Calculated properties

B2 cesium bromide / r2SCAN+rVV10 / volume per atom 38.7 Å3/atom